Simulation summary

[vdW-DF2] BaRuP (space group P4/nmm): enthalpy of formation = -0.78 eV atom⁻¹
[PBEsol] Hf3ZnO (space group Cmcm): enthalpy of formation = -1.19 eV atom⁻¹
[HSE06] Mg2Pb2SnS5 (space group R3m): enthalpy of formation = -0.87 eV atom⁻¹
[r2SCAN+SOC] Sc4GaGeC2 (space group P-6m2) (remark: doubtful: it includes the strain energy of another functional's geometry): enthalpy of formation = -0.74 eV atom⁻¹
[SevenNet-l3i5 (machine-learned potential)] Au2SnBi (space group Pmmn) (remark: doubtful: it relaxed to a cell whose proportions differ from the given one's by over 8%): enthalpy of formation = -0.13 eV atom⁻¹
[PBEsol] Pb3SeSTe (space group C2/c): enthalpy of formation = -0.46 eV atom⁻¹
[MS-PBEl] ZnWSe4 (space group Pnc2) (remark: doubtful: it includes the strain energy of another functional's geometry): enthalpy of formation = -0.06 eV atom⁻¹
[r2SCAN] Ni5Al (space group P-62m): enthalpy of formation = -0.23 eV atom⁻¹
[PET-OMat-S (machine-learned potential)] Fe2Rh2Pt5 (space group Fmmm): enthalpy of formation = -0.16 eV atom⁻¹
[LDA] ordered SnS1.2Se0.8 (space group C2/m), freestanding sheet, 1 layer thick (remark: doubtful: it includes the strain energy of another functional's geometry): enthalpy of formation = -0.37 eV atom⁻¹
[r2SCAN+D3(BJ)] BiSb3SeTe5 (space group Pm): enthalpy of formation = -0.19 eV atom⁻¹
[LDA] La2Fe2CSi2 (space group C2/m) (remark: doubtful: it includes the strain energy of another functional's geometry): enthalpy of formation = -0.57 eV atom⁻¹
[rVV10] Al3GaSn4Te4 (space group Pm): enthalpy of formation = -0.19 eV atom⁻¹
[r2SCAN] Sr5CaZn6 (space group Cmmm): enthalpy of formation = -0.17 eV atom⁻¹
[HSE06] LaPt2Ge (space group Cmcm) (remark: doubtful: it includes the strain energy of another functional's geometry): enthalpy of formation = -1.15 eV atom⁻¹
[mBEEF] InSiO3 (space group P-31m) (remark: doubtful: it includes the strain energy of another functional's geometry): enthalpy of formation = -2.38 eV atom⁻¹